Calculated properties

Calculations on a slab model of the (10-10) surface of Sc6Zr2Ag (about 15 Å thick (on the ordered crystal's own axes)) with HSEsol yield a work function φ of 3.71 eV.
With GGA-PBEsol, we obtain for the (11-20) surface of AlB2-type hafnium diboride (10.9 Å film) a work function φ of 4.49 eV. In experiments on HfB2 (P6/mmm), the work function is 3.83 eV.
With GGA-PBEsol, we obtain for a slab model of the (110) surface of MgPdAuZn (about 13 Å thick, with Cu for the outermost Au) a work function φ of 4.28 eV.
Calculations on the (11-20) surface of CoNiCu3 in R3m (6.2 Å film) with AM05 yield a work function φ of 4.26 eV.
With HSE, we obtain for the (100) surface of SrAg4Ge2 in Cmmm (6.6 Å film) a work function φ of 3.87 eV.
With r²SCAN, we obtain for a slab model of the (100) surface of Pt8Al (about 8 Å thick ({110} on the underlying cubic axes), with Cu for the outermost Pt) a work function φ of 4.43 eV.
With GGA-PBEsol, we obtain for the (11-20) surface of TiCu2Al4 in R3m (7.0 Å film) a work function φ of 4.02 eV.
With r2SCAN+D3(BJ)-ATM, we obtain for the (010) surface of RhPd5 in Cmmm (11.6 Å film) a work function φ of 5.03 eV.